Calculated properties

Compound & Space group & Case & Functional & Remark & Result & measured \\
\hline
ordered NbSe$_{1.5}$Te$_{0.5}$ & - & ultrathin sheet, +2% biaxial strain in its plane & DFT (LDA) & - & density of states N(E) averaged over approximately E$_{F}$ ± 0.2 eV 0.850 states/eV per atom & - \\
HFeS$_{2}$ & Cmcm & - & SCAN & doubtful & density of states N(E) averaged over approximately E$_{F}$ ± 0.2 eV 0.669 states/eV per atom & - \\
VSn2S3Se3 & P3m1 & -3% biaxial strain in the (0001) plane, other dimensions held & DFT (LDA) & - & density of states N(E) averaged over approximately E$_{F}$ ± 0.2 eV 0.239 states/eV per atom; spin polarization around the Fermi energy 37.29 %; largest atomic spin magnetic moment 1.187 μ_B & - \\
FeNiB & Ima2 & -1.2% uniaxial strain along [010] & DFT (LDA) & - & density of states N(E) averaged over approximately E$_{F}$ ± 0.2 eV 0.782 states/eV per atom; spin polarization around the Fermi energy -39.93 %; largest atomic spin magnetic moment 2.024 μ_B & - \\
Mo$_{2}$As$_{3}$ & C2/m & - & DFT-PBEsol & - & density of states N(E) averaged over approximately E$_{F}$ ± 0.2 eV 0.399 states/eV per atom & - \\
TiSTe & P6$_{3}$mc & - & PBE+D3(BJ) & doubtful & density of states N(E) averaged over approximately E$_{F}$ ± 0.2 eV 0.497 states/eV per atom & - \\
ordered Ga$_{0.25}$Al$_{0.75}$As & P2/m & +2% biaxial strain in the (100) plane, other dimensions held & DFT-PBE & - & density of states N(E) averaged over approximately E$_{F}$ ± 0.2 eV 0.322 states/eV per atom; E$_{strain}$ 7.838 meV atom⁻¹; mean in-plane stress σ$_{∥}$ (positive = tensile) 3.136 GPa & - \\
Pt$_{3}$Al$_{3}$BC & Amm2 & on the lattice of Pt3In3BC & DFT-PBE & doubtful & density of states N(E) averaged over approximately E$_{F}$ ± 0.2 eV 0.343 states/eV per atom & - \\
Mg$_{2}$SnPBr$_{3}$ & P4/mmm & on the lattice of Mg2SnPCl3 & DFT (LDA) & - & density of states N(E) averaged over approximately E$_{F}$ ± 0.2 eV 0.128 states/eV per atom & - \\
Ti3MoN2 & Imm2 & +1.5% uniaxial strain along [010] & DFT (LDA) & - & density of states N(E) averaged over approximately E$_{F}$ ± 0.2 eV 0.703 states/eV per atom; E$_{strain}$ 2.672 meV atom⁻¹; uniaxial tensile stress (negative in compression) 4.488 GPa & - \\
SnSi$_{4}$C$_{3}$Ge$_{2}$ & P3m1 & at 2.5 GPa & GFN1-xTB (tight binding) & - & density of states N(E) averaged over approximately E$_{F}$ ± 0.2 eV 0.096 states/eV per atom & - \\
Ti4Al2CN & P-3m1 & -1.5% biaxial strain in the (0001) plane & r2SCAN+rVV10 & - & density of states N(E) averaged over approximately E$_{F}$ ± 0.2 eV 0.409 states/eV per atom & - \\
Ti$_{3}$Co$_{3}$Ge$_{2}$Si & P-6 & +1% biaxial strain in the (0001) plane & DFT-PBEsol & - & density of states N(E) averaged over approximately E$_{F}$ ± 0.2 eV 0.841 states/eV per atom; E$_{strain}$ 2.268 meV atom⁻¹; mean in-plane stress σ$_{∥}$ (positive = tensile) 2.620 GPa & - \\
AuGaSSe & - & ultrathin sheet & PW91 & - & density of states N(E) averaged over approximately E$_{F}$ ± 0.2 eV 0.637 states/eV per atom & - \\
CuGaS$_{2}$ & P4/mmm & - & DFT-PBEsol & - & density of states N(E) averaged over approximately E$_{F}$ ± 0.2 eV 0.370 states/eV per atom; average electron speed at the Fermi level 7.117 10⁵ m/s; polycrystalline shear modulus in the Voigt-Reuss-Hill approximation 50.51 GPa; Hill-averaged Young's modulus 131.0 GPa; elastic stiffness c11 165.8 GPa; elastic stiffness c12 75.09 GPa & - \\
Pd$_{4}$GeGa & P-6m2 & on the lattice of Pd4GeSi & vdW-DF-C09 & - & density of states N(E) averaged over approximately E$_{F}$ ± 0.2 eV 0.432 states/eV per atom & - \\
HfTaSnS$_{6}$ & P3m1 & at 3 GPa & PBE+SOC & - & density of states N(E) averaged over approximately E$_{F}$ ± 0.2 eV 0.248 states/eV per atom & - \\
ZnSbBiO & P4/nmm & at 3 GPa & DFT-r2SCAN & - & density of states N(E) averaged over approximately E$_{F}$ ± 0.2 eV 0.258 states/eV per atom & - \\
CaAu$_{2}$Cd & Fm-3m & on the lattice of CaPd2Cd & AM05 & - & density of states N(E) averaged over approximately E$_{F}$ ± 0.2 eV 0.361 states/eV per atom; average electron speed at the Fermi level 9.946 10⁵ m/s & - \\
ordered NbSe$_{1.5}$S$_{0.5}$ & - & ultrathin sheet, +1.5% biaxial strain in its plane & DFT-PBE & - & density of states N(E) averaged over approximately E$_{F}$ ± 0.2 eV 0.858 states/eV per atom; E$_{strain}$ 5.461 meV atom⁻¹; mean in-plane stress (σ$_{xx}$ + σ$_{yy}$)/2 (negative in compression) 1.729 N/m & - \\
WNbS$_{4}$ & P-6m2 & - & DFT-r2SCAN & - & density of states N(E) averaged over approximately E$_{F}$ ± 0.2 eV 0.408 states/eV per atom & - \\
ordered Sn$_{0.3}$Si$_{0.2}$Ge$_{0.5}$ & R3m & +1.6% uniaxial strain along [0001] & DFT-r2SCAN & - & density of states N(E) averaged over approximately E$_{F}$ ± 0.2 eV 0.047 states/eV per atom; E$_{strain}$ 2.580 meV atom⁻¹; uniaxial tensile stress (negative in compression) 1.975 GPa & - \\
fcc Y & Fm-3m & - & revTPSS & - & density of states N(E) averaged over approximately E$_{F}$ ± 0.2 eV 1.574 states/eV per atom; average electron speed at the Fermi level 3.469 10⁵ m/s; polycrystalline shear modulus in the Voigt-Reuss-Hill approximation 24.46 GPa; Hill-averaged Young's modulus 60.98 GPa; elastic stiffness c11 59.38 GPa; elastic stiffness c12 30.45 GPa & Y (P63/mmc): shear modulus 25.6 GPa (298 K), Young's modulus 65 GPa \\
ZrSi$_{3}$C$_{2}$Ge$_{2}$ & P3m1 & - & r2SCAN+rVV10 & - & density of states N(E) averaged over approximately E$_{F}$ ± 0.2 eV 0.255 states/eV per atom & - \\